| Formula | Symmetry | Functional | Result | expt. |
|---|---|---|---|---|
| Cu4Al | P213 | r2SCAN | Drude plasma frequency 3.9 eV; rms Fermi velocity √⟨v_F²⟩ 0.54 ×10⁶ m/s; Fermi-level density of states g(E<sub>F</sub>) summed over spin 0.25 per eV per atom; EPC constant λ 0.22; electron–phonon transport coupling constant λ<sub>tr</sub> 0.23; phonon energy at 50% of the integrated transport EPC strength λ<sub>tr</sub> 15 meV | - |
| orthorhombic Ni<sub>2</sub>LaAsN | Cmcm | r2SCAN | Drude plasma frequency 3.2 eV; rms Fermi velocity √⟨v_F²⟩ 0.28 ×10⁶ m/s; ħω_ln 21 meV; Allen–Dynes root-mean-square phonon frequency ω<sub>2</sub> 27 meV; λ⟨ω²⟩ 240 meV²; phonon energy ħω where cumulative λ(ω) reaches λ/2 20 meV | - |
| Hf2NbTe2 | I4/mmm | r2SCAN | Drude plasma frequency 3.5 eV; rms Fermi velocity √⟨v_F²⟩ 0.52 ×10⁶ m/s; Fermi-level density of states g(E<sub>F</sub>) summed over spin 0.45 per eV per atom; EPC constant λ 0.38; electron–phonon transport coupling constant λ<sub>tr</sub> 0.41; phonon energy at 50% of the integrated transport EPC strength λ<sub>tr</sub> 16 meV | - |
| T1-Mo<sub>5</sub>Si<sub>3</sub> | - | r2SCAN | Drude plasma frequency 3.4 eV; rms Fermi velocity √⟨v_F²⟩ 0.36 ×10⁶ m/s; ħω_ln 22 meV; Allen–Dynes root-mean-square phonon frequency ω<sub>2</sub> 25 meV; λ⟨ω²⟩ 300 meV²; phonon energy ħω where cumulative λ(ω) reaches λ/2 21 meV | - |
| tetragonal TaSi<sub>2</sub> | I4/mmm | PBEsol + spin-orbit coupling | Drude plasma frequency 5.6 eV; rms Fermi velocity √⟨v_F²⟩ 0.79 ×10⁶ m/s; ħω_ln 25 meV; Allen–Dynes root-mean-square phonon frequency ω<sub>2</sub> 31 meV; λ⟨ω²⟩ 280 meV²; phonon energy ħω where cumulative λ(ω) reaches λ/2 32 meV | TaSi2 (P6222): plasma energy 2.7 eV (optical) |
| orthorhombic In<sub>2</sub>PdSr | Cmcm | r2SCAN | Drude plasma frequency 4.4 eV; rms Fermi velocity √⟨v_F²⟩ 0.66 ×10⁶ m/s; ħω_ln 9.3 meV; Allen–Dynes root-mean-square phonon frequency ω<sub>2</sub> 11 meV; λ⟨ω²⟩ 45 meV²; phonon energy ħω where cumulative λ(ω) reaches λ/2 9.7 meV | - |
| D019 SnFe<sub>3</sub> | - | PBEsol | plasma frequency of the majority-spin carriers 3.4 eV; density of states at the Fermi energy in the majority spin channel 0.36 per eV per atom; λ<sub>ep</sub> for majority-spin carriers 0.24; majority-spin transport electron-phonon coupling constant 0.29; plasma frequency of the minority-spin carriers 2.1 eV; minority-spin DOS at E<sub>F</sub> 0.33 per eV per atom | - |
| orthorhombic In<sub>2</sub>PdCa | Cmcm | r2SCAN | Drude plasma frequency 4.9 eV; rms Fermi velocity √⟨v_F²⟩ 0.72 ×10⁶ m/s; ħω_ln 11 meV; Allen–Dynes root-mean-square phonon frequency ω<sub>2</sub> 13 meV; λ⟨ω²⟩ 54 meV²; phonon energy ħω where cumulative λ(ω) reaches λ/2 11 meV | - |